Computed values

1. Hf4RhIr2 (R-3m), 193Ir Mössbauer spectrum: DFT (r2SCAN) quadrupole splitting ΔE_Q of Ir 0.51 mm/s, electric field gradient (EFG) V_zz at iridium nuclei 3.32 ×10²¹ V/m², quadrupole asymmetry parameter for iridium 0.00
2. NpAuFrTe₃ (Cmcm), Mössbauer hyperfine parameters of 197Au: r2SCAN+rVV10 quadrupole splitting ΔE_Q of Au -0.56 mm/s, electric field gradient (EFG) V_zz at gold nuclei -5.23 ×10²¹ V/m², quadrupole asymmetry parameter for gold 0.23
3. CaIr3Ge7 (R-3c), 193Ir Mössbauer spectrum: DFT (r2SCAN) quadrupole splitting ΔE_Q of Ir 1.11 mm/s, electric field gradient (EFG) V_zz at iridium nuclei 6.76 ×10²¹ V/m², quadrupole asymmetry parameter for iridium 0.65
4. EuIrGe3 (I4mm), 193Ir Mössbauer spectrum: DFT (r2SCAN) quadrupole splitting ΔE_Q of Ir -0.68 mm/s, electric field gradient (EFG) V_zz at iridium nuclei -4.43 ×10²¹ V/m², quadrupole asymmetry parameter for iridium 0.03
5. Zn₈Au₂Hf (Immm), Mössbauer hyperfine parameters of 197Au: DFT (r2SCAN) quadrupole splitting ΔE_Q of Au -1.39 mm/s, electric field gradient (EFG) V_zz at gold nuclei -13.1 ×10²¹ V/m², quadrupole asymmetry parameter for gold 0.08
6. AuAgF (P3m1), Mössbauer hyperfine parameters of 197Au: DFT (r2SCAN) quadrupole splitting ΔE_Q of Au -0.10 mm/s, electric field gradient (EFG) V_zz at gold nuclei -0.92 ×10²¹ V/m², quadrupole asymmetry parameter for gold 0.00
7. IrCa₂SrO₆ (P2₁/c), Mössbauer hyperfine parameters of 193Ir: DFT (r2SCAN) quadrupole splitting ΔE_Q of Ir -1.11 mm/s, electric field gradient (EFG) V_zz at iridium nuclei -6.87 ×10²¹ V/m², quadrupole asymmetry parameter for iridium 0.56
8. InAuS₂ (P2₁), Mössbauer hyperfine parameters of 197Au: r2SCAN+rVV10 quadrupole splitting ΔE_Q of Au -4.88 mm/s, electric field gradient (EFG) V_zz at gold nuclei -45.0 ×10²¹ V/m², quadrupole asymmetry parameter for gold 0.37
9. AuBiO₃ (Pbcm), Mössbauer hyperfine parameters of 197Au: DFT (r2SCAN) quadrupole splitting ΔE_Q of Au 2.08 mm/s, electric field gradient (EFG) V_zz at gold nuclei 19.6 ×10²¹ V/m², quadrupole asymmetry parameter for gold 0.16
10. AuNi₃Hf₂ (P4mm), Mössbauer hyperfine parameters of 197Au: DFT (r2SCAN) quadrupole splitting ΔE_Q of Au -2.10 mm/s, electric field gradient (EFG) V_zz at gold nuclei -19.8 ×10²¹ V/m², quadrupole asymmetry parameter for gold 0.00
11. Mg2AuZn (Cmcm), 197Au Mössbauer spectrum: DFT (r2SCAN) quadrupole splitting ΔE_Q of Au 0.63 mm/s, electric field gradient (EFG) V_zz at gold nuclei 5.87 ×10²¹ V/m², quadrupole asymmetry parameter for gold 0.15
12. Ni2Pd3Au (P4/mmm), 197Au Mössbauer spectrum: DFT (r2SCAN) quadrupole splitting ΔE_Q of Au 0.28 mm/s, electric field gradient (EFG) V_zz at gold nuclei 2.60 ×10²¹ V/m², quadrupole asymmetry parameter for gold 0.00
13. IrCu₂AgCl₈ (P-1), Mössbauer hyperfine parameters of 193Ir: DFT (r2SCAN) quadrupole splitting ΔE_Q of Ir 1.59 mm/s, electric field gradient (EFG) V_zz at iridium nuclei 9.46 ×10²¹ V/m², quadrupole asymmetry parameter for iridium 0.76
14. TlHgIrF6 (P-31c), 193Ir Mössbauer spectrum: DFT (r2SCAN) quadrupole splitting ΔE_Q of Ir -0.96 mm/s, electric field gradient (EFG) V_zz at iridium nuclei -6.19 ×10²¹ V/m², quadrupole asymmetry parameter for iridium 0.00
15. Bi₄Au₂Ni (R-3m), Mössbauer hyperfine parameters of 197Au: r2SCAN+rVV10 quadrupole splitting ΔE_Q of Au -0.73 mm/s, electric field gradient (EFG) V_zz at gold nuclei -6.92 ×10²¹ V/m², quadrupole asymmetry parameter for gold 0.00
16. AlAu₆Y₂ (P-3m1), Mössbauer hyperfine parameters of 197Au: DFT (r2SCAN) quadrupole splitting ΔE_Q of Au -0.58 mm/s, electric field gradient (EFG) V_zz at gold nuclei -4.95 ×10²¹ V/m², quadrupole asymmetry parameter for gold 0.83